- InCuAuLi (F$\bar{4}$3m): DFT (PBEsol) heat of formation -0.29 eV atom⁻¹
- In5Ga2AlSb8 (Amm2), neutral In-on-Sb antisite (next to 2 Ga and 2 In), 32-atom cell: r2SCAN meta-GGA mean outward displacement of first-shell atoms from the defect site -0.027 Å, maximum displacement of a host atom from its unrelaxed position 0.119 Å